{"compound": "Fe3Co4In", "space_group": "P4/mmm", "method": "r2SCAN", "shear modulus [GPa]": 102, "Young's modulus of elasticity [GPa]": 258}
{"compound": "BeGeAs2", "space_group": "No. 122", "method": "HSEsol", "magnetization M [Bohr magnetons per atom]": 0.00}
{"compound": "AgMgGaSe3", "space_group": "Cc", "method": "r2SCAN", "enthalpy of formation [eV per atom]": -0.83}
{"compound": "AlFeLiH6", "space_group": "No. 173", "method": "PBEsol", "calculated density [g/cc]": 2.45, "decomposition energy (negative if stable) [meV atom⁻¹]": -55}